First-principles data

formula	space group	functional	remark	net magnetization [μB per atom]
Sr2MnN2O8	C2/m, #12	DFT-PBEsol	doubtful: two programs disagree under PBEsol	0.38